First-principles data

Formula & Space group & Functional & Remark & net spin moment [μB per atom] \\
\hline
Be3P2 & Ia-3 & HSE06 & - & 0.00 \\
VO(PO4) & C2 & r2SCAN+U & - & 0.00 \\
thallium bismuth sulfide TlBiS₄ & P4/nbm & vdW-DF3-opt2 & - & 0.00 \\
AgCuB₂S₄ & I-4 & HSE06 & - & 0.00 \\
Tl2PbVO4 & Pnma & r2SCAN+U & the magnetic order is undecided & 0.12 \\
NaMgP7 & P213 & r2SCAN+rVV10 & - & 0.00 \\
calcium beryllium titanium oxide CaBeTi₂O₆ & Pmc2₁ & r2SCAN & - & 0.00 \\
Sc₂SbSe & R-3m & r2SCAN & - & 0.00 \\
zirconium nitride ZrN & R-3m & r2SCAN & - & 0.00 \\
ordered Cd₀.₇₅Zn₀.₂₅Se & P-43m & HSEsol & - & 0.00 \\
Cu₃ZnS₃Cl & R3m & r2SCAN & - & 0.00 \\
Ge2SeS & Pmn21 & r2SCAN+D4 & - & 0.00 \\